First-principles data

Within ωB97M-V//r²SCAN+rVV10, bis(ethylcyclopentadienyl)ruthenium adsorbed on a full inhibitor layer of acetic acid (bound by AcOH + NH2* → C2H3O2* + NH3; 4.3 per nm²) on amorphous Si3N4 with 4.3 NH2 and 4.3 NH per nm² (1.16 nm² cell) (remark: not checked against measurements; one patch of a glass that a learned potential made; the slab has a lower form) is found to have a molecular adsorption energy, E(surface + molecule) − E(surface) − E(molecule) of -0.99 eV.
A Li-for-Hf substitution (Li_Hf) in monoclinic hafnium oxide [P21/c] (with the pure elements as reservoirs) was studied in HSE (remark: a hybrid suits this metal reservoir poorly; not checked against measurements), where its defect formation energy at mid-gap equals 7.13 eV, its equilibrium charge state for a mid-gap Fermi level equals -3 e, its formation energy (charge +1, Fermi level at VBM) equals 9.30 eV, its formation energy (charge 0, Fermi level at VBM) equals 10.79 eV, its formation energy (charge -1, Fermi level at VBM) equals 12.32 eV and its formation energy (charge -3, Fermi level at VBM) equals 15.65 eV.
Within PBEsol ΔSCF on r²SCAN geometries, the F-Li pair (F_O–Li_Zn) in IGZO [P2/m] (Ga and Zn ordered in rows, charge 0, on the O site with 1 Zn at 1.98 Å and 3 In at 2.15 to 2.17 Å, atom: O with 2 Ga at 1.87 Å, 1 Li at 1.97 Å and 1 Zn at 2.28 Å, 2.0 Å from the defect) (remark: such values missed their lab check) is found to have an O 1s BE shift referenced to the same crystallographic site in the pristine host of -0.48 eV and an O 1s core-level binding energy shift relative to the average over O sites in the perfect crystal of -0.21 eV.
Within r²SCAN+rVV10, the reaction Si-N + H2O → Si-OH + H-N of one molecule with one Si-N bond in SiN:H (Si-rich, amorphous, H content 13 at.%, model Si52N56H16) (at one 1.78 Å bond picked for a low transition state, with the attacked Si bonded to 3 N and 1 Si, and the leaving N to 3 Si at angles of 103° and 113° to the bond, with the molecule beside it, before it reacts) (remark: the glass is a bond-switching model) is found to have a Si(attacked)–N(leaving) distance of 1.83 Å, a d(Si–O) between the attacked atom and the O from the molecule of 2.02 Å, an O(molecule)–H(transferred) distance of 0.99 Å and a d(N_leaving–H_transferred) of 2.47 Å.
an O vacancy near the o-Hf0.5Zr0.5O2(100)/a-SiO2 interface (1.8 Å into the amorphous SiO2 from interface 1, total charge 0, reaction: Si-Si + H2O → Si-OH + H-Si) was studied in r²SCAN + transition-state theory with a kT/h prefactor (remark: one path at one site in one model; the bonds that change differ from those named; not checked against measurements), where its log₁₀ of the forward reaction rate (s⁻¹) including zero-point energy at 125 °C equals -12.2, its log₁₀ of the forward reaction rate (s⁻¹) including zero-point energy at 400 °C equals -1.7, its base-10 logarithm of the reverse rate constant (s⁻¹) including zero-point energy at 125 °C equals -9.0 and its base-10 logarithm of the reverse rate constant (s⁻¹) including zero-point energy at 400 °C equals 0.2.
Within PBE0-D3(BJ) on r²SCAN+rVV10 geometries, the reaction Si-O + H2O → Si-OH + H-O of one molecule with one Si-O bond in HfSiO4 with an amorphous structure (at one 1.61 Å bond picked as typical, with the attacked Si bonded to 4 O, and the leaving O to 1 Si and 2 Hf at angles of 96° and 159° to the bond) (remark: a learned potential made the glass) is found to have a theoretical supercell bandgap at the Γ point prior to insertion of the molecule of 6.72 eV and a theoretical zone-centre energy gap of the cell before the neighbouring molecule reacts of 6.55 eV.
The recoil ejection of GeH2 from the surface of Si0.5Ge0.5(100)-(2×1):H surface (initially one H per dimer atom) with HCl added at a coverage of 4.9 nm⁻² (kick along the outward normal to the group GeH2 as a whole, which has 1 Ge-Si and 1 Ge-Ge bonds to the surface and whose Ge lies 3.36 Å below the highest atom, 1.22 nm² cell at 0 K) was studied in r²SCAN (remark: Bader's method divides the host's own bonds unreliably), where its initial Bader charge of the Ge recoil atom equals 0.47 e, its average net atomic charge (Bader) per Ge atom bonded to it before the recoil is applied equals 0.00 e and its average net atomic charge (Bader) per Si atom bonded to it before the recoil is applied equals 0.09 e.
a short-circuited SrRuO3/BaTiO3/SrRuO3 (001) capacitor with a tetragonal P4mm film and RuO2-terminated electrodes (17 cation planes thick, ending in BaO, cubic perovskite SrRuO3 strained to fit the film, abrupt single-domain model, with Sr in place of all the outermost cations at its top interface, polarized toward the top interface, planes counted from the interface that the polarization points away from) was studied in r²SCAN+rVV10 (remark: not checked against measurements), where its layer-averaged cation Bader charge (cation layer 1) equals 1.57 e, its layer-averaged cation Bader charge (cation layer 2) equals 2.29 e, its layer-averaged cation Bader charge (cation layer 3) equals 1.56 e, its layer-averaged cation Bader charge (cation layer 4) equals 2.30 e, its layer-averaged cation Bader charge (cation layer 5) equals 1.56 e and its layer-averaged cation Bader charge (cation layer 6) equals 2.30 e.
gaseous NbO(OMe) (name: methoxooxoniobium) was studied in ωB97M-V//ωB97X-D3(BJ) (remark: not checked against measurements; spin-contaminated), where its vertical electron affinity (VEA) equals 0.91 eV.
Within binary-encounter-Bethe (BEB) theory on Hartree-Fock orbitals with an ωB97M-V threshold, gaseous BH2(NH3) (name: amminedihydridoboron) (remark: not checked against measurements) is found to have a maximum total EI cross section of 6.67 Å² and an electron energy at the peak of the ionisation cross section of 62 eV.
Within rev-vdW-DF2//r²SCAN+rVV10, the reaction W(CO)6 → W(CO)5* + CO* (dissociative adsorption) on bare Cu(111) (0.88 nm² cell) (remark: r2SCAN+rVV10 missed its lab check on barriers; a barrierless path may exist) is found to have a ΔE‡ (from the adsorbed state) of 0.03 eV, a transition state energy with respect to the isolated reactants of 0.12 eV, a reverse activation barrier E_a(rev) of 1.28 eV and an E_a,overall (largest energy increase from any state to a later one) of 0.12 eV.
A Zn atom (bonded to 4 O at 1.95 to 2.03 Å) in a-InGaZnO (In:Ga:Zn = 1:3:6) (defect-free, quenched sample 3) was studied in r²SCAN with semicore states (remark: such values missed their lab check; a learned potential made the glass), where its ⁶⁷Zn quadrupolar coupling constant C_Q equals 16.3 MHz.
an added Co atom in a-SiCN:H (H content 39 at.%) (Fermi level at mid-gap) was studied in r²SCAN+rVV10 on r²SCAN geometries (remark: not checked against measurements; the glass is a bond-switching model), where its most stable charge state equals 0.00 e.
Within r²SCAN, an O atom (of a hydroxyl; neighbours In at 2.14 Å (which has 6 O), In at 2.17 Å (6 O); H at 0.976 Å; 0.98 Å from the defect) at interstitial H (charge -1; as a hydroxyl; nearest metals In at 2.5 Å, In at 2.8 Å, In at 2.8 Å, In at 3.1 Å and In at 3.4 Å) in amorphous In-Zn oxide (In:Zn = 2:1) (remark: such values missed their lab check; a learned potential made the glass; metals trap two of the electrons, and in HSE06 such forms are almost never as stable as charge +1; includes a lasting rearrangement of the glass) is found to have a ¹⁷O C_Q of -5.67 MHz and a quadrupole asymmetry parameter η of 0.84.
Within HSE, an O vacancy near the interface of monoclinic ZrO2(001) on amorphous SiO2 (4.9 Å into the amorphous SiO2 from interface 1, at a site bonded to 2 Si) (remark: one site in one model; this method missed its lab check) is found to have a Fermi contact coupling of 29Si at the atom carrying the most spin, charge state +1 of -336.9 MHz.
Sc3TlC [Pm-3m] (r2SCAN structure) was studied in r²SCAN with spin–orbit coupling + Boltzmann transport with a constant mean free path (remark: the same calculation in r2SCAN missed its lab check; its Fermi surface is small, so slight doping could change this greatly), where its low-field Hall coefficient R_0 at T = 295 K equals -123 ×10⁻¹⁰ m³/C.
Within PBE0-D3(BJ)/SMD//B3LYP-D4, the aqueous cleavage of the Zn-O bond of Zn(OH)(H2O)2-OGa(OH)2(H2O) (a cluster model of an oxide of In, Ga, Zn or Sn, such as IGZO or ITO) by acid hydrolysis with H3O⁺ (3 further explicit waters, etchant at 1 mol/L, hydrolysis) (remark: this method missed its lab check; the metal has fewer neighbors than in many solids, so may react far more easily than its film; the metal may hold too few waters; ωB97M-V's barriers on metals are below measured ones; forms with a further bridge, which can be much lower, were left out) is found to have a largest free energy barrier at 25 °C measured from the reactants or any preceding minimum of 13.0 kJ mol⁻¹ and a log10(k_Eyring/s⁻¹) per bond at 25 °C with 1 mol/L etchant of 10.5.
the aqueous cleavage of the Si-Si bond of SiH2(OH)-SiH2F (a cluster model of silicon) by OH⁻ (3 further explicit waters, etchant at 1 mol/L, associative path) was studied in PBE0-D3(BJ)/SMD//B3LYP-D4 (remark: this method missed its lab check), where its Gibbs free energy of the reactant complex relative to the separated reactants at 25 °C equals -14.1 kJ mol⁻¹, its ΔG‡(TS1) vs. separated reactants (Si–O formation + H transfer, 25 °C) equals 34.5 kJ mol⁻¹, its Gibbs free energy of the first intermediate (adduct) relative to the separated reactants at 25 °C equals -8.5 kJ mol⁻¹, its ΔG(TS2, Si–Si cleavage) vs. separated reactants at 25 °C equals 21.2 kJ mol⁻¹, its ΔG(separated reactants → Int2) at 25 °C, with the bond cleaved and a new substituent on the central atom equals -9.3 kJ mol⁻¹ and its G_rel of the 3rd TS (H transfer, T = 25 °C, zero at separated reactants) equals -9.6 kJ mol⁻¹.
A Pb-for-Al substitution (Pb_Al) in alpha-alumina [R-3c] (with the pure elements as reservoirs) was studied in r²SCAN with HSE06 band edges (remark: not checked against measurements), where its defect formation energy at mid-gap equals 9.36 eV and its equilibrium charge state for a mid-gap Fermi level equals 1 e.
The reaction Sn(acac)2* + F* + Sn(acac)2(g) → Sn(acac)3* + SnF(acac)(g) at a top Sn atom (originally bonded to 6 F) on (001) SnF4 surface (1.65 nm² cell) was studied in rev-vdW-DF2//r²SCAN+rVV10 (remark: not checked against measurements; a state may be metastable; crowded by its periodic images), where its reaction energy for uptake of the ligand equals 0.52 eV.
the gas-phase ligand exchange MoH2Cp2 + AlCl3 → MoH2CpCl + AlCpCl2 was studied in ωB97M-V//ωB97X-D3(BJ) (remark: not checked against measurements), where its singlet TS enthalpy at 298 K with respect to the isolated reactants (step 2 of 2) equals 95.6 kJ mol⁻¹.
the surface step CH2CHCH2* + O* → CH2CHCH* + OH* on the (111) face of iridium was studied in RPBE//rev-vdW-DF2 (remark: a lower path, on which other bonds change too, may exist), where its E_a relative to separately adsorbed reactants equals 1.42 eV.
Within r²SCAN+rVV10, Co5 cluster adsorbed on graphene (lowest form found, unreacted with the surface) (remark: this method missed its lab check) is found to have an energy gain per atom on clustering of isolated adatoms (positive if clustering is favourable) of 1.61 eV, a ΔE for detaching one adatom to infinite separation on the surface of 2.34 eV, a binding energy per atom relative to free atoms (positive = bound) of 2.42 eV and an E_frag (3 + 2 atoms, fragments adsorbed) of 2.45 eV.
the reaction HCl* + O* → OH* + Cl* on Mo/Si-terminated tetragonal MoSi2(110) was studied in optB88-vdW//rev-vdW-DF2 (remark: the same calculation in rev-vdW-DF2 missed its lab check; the saddle has no imaginary mode on a rigid slab), where its E_a relative to separately adsorbed reactants equals 0.18 eV.
Within CCSD(T) with measured sublimation enthalpies, the reaction Ru(cymene)(tmm)(g) + 14 NH3(g) → Ru(s) + 14 HCN(g) + 24 H2(g) (cymene: p-cymene, tmm: trimethylenemethane) is found to have an enthalpy of reaction at 298 K of 24.14 eV.
CCHCH(O)CH2CC adsorbed on W(110) was studied in rev-vdW-DF2, where its minimum adsorbate–surface C–W distance equals 2.04 Å, its minimum adsorbate–surface O–W distance equals 2.09 Å, its length of the longest C-C bond within the adsorbed species equals 1.54 Å and its intra-adsorbate C–O bond length equals 1.46 Å.
Within LAK on r²SCAN geometries, F-43m GaAs containing 8.1×10²⁰ cm⁻³ of Zn_Ga defects (3.7% of Ga sites) (periodic array of neutral dopants, at the undoped r2SCAN lattice, no spin-orbit coupling) (remark: not checked against measurements) is found to have a number of delocalised holes introduced per dopant of 1.
Within transition-state theory on RPBE with r²SCAN+rVV10's prefactor, a single Mo adatom at a close-packed Mo(110) step with Ru occupying half of the edge sites in alternation (remark: the same calculation in r2SCAN+rVV10 missed its lab check on barriers; the added element's arrangement is assumed) is found to have a k_terrace per path for hopping (T = 25 °C) of 2.8 s⁻¹, a k_terrace per path for hopping (T = 100 °C) of 690 s⁻¹, a k_terrace per path for hopping (T = 250 °C) of 360000 s⁻¹ and a k_terrace per path for hopping (T = 400 °C) of 1.2e+07 s⁻¹.
the reaction CH3NH* → CH3N* + H* on Si-terminated ZrSi2(021) (axes c < a < b) was studied in rev-vdW-DF2 (remark: not checked against measurements), where its reaction energy for separately adsorbed reactants and products equals -0.11 eV.
Within binary-encounter-Bethe (BEB) theory on Hartree-Fock orbitals with an ωB97M-V threshold, gaseous CF3SO3H (name: trifluoromethanesulfonic acid) is found to have a maximum total EI cross section of 9.95 Å².
Within ωB97M-V/SMD//B3LYP-D4, In–As bond cleavage in InCl2(H2O)-AsH2 (a cluster model of InAs) by HBr in aqueous solution (3 further explicit waters, etchant at 1 mol/L, its parts already together, a path on which the metal first binds the new group) (remark: this method missed its lab check; includes the metal's uptake of water; the metal may hold too few waters) is found to have a Gibbs free energy of the reactant complex relative to the separated reactants at 25 °C of 16.5 kJ mol⁻¹, a ΔG‡(TS1) vs. separated reactants (In–Br formation, 25 °C) of 28.6 kJ mol⁻¹, a ΔG of the first intermediate (bond unbroken, new non-aqua ligand on the metal) vs. separated reactants at 25 °C of -12.9 kJ mol⁻¹, a Gibbs free energy of the second transition state (H transfer) relative to the separated reactants at 25 °C of 37.9 kJ mol⁻¹, a Gibbs energy of the 2nd intermediate with respect to the infinitely separated reactants at 25 °C (bond retained, new group other than water coordinated to the metal) of -10.8 kJ mol⁻¹ and a free energy at 25 °C of the third activated complex (cleavage of the In-As bond) with the separated reactants taken as zero of -2.4 kJ mol⁻¹.
an added Li atom in a-MgAl2O4 (charge +1, Fermi level at mid-gap, mean over cells' lowest sites) was studied in r²SCAN (remark: not checked against measurements; a learned potential made the glass), where its formation energy with μ_Li = E(bulk Li) equals -1.98 eV and its E_sol (ref. free Li atom) equals -3.55 eV.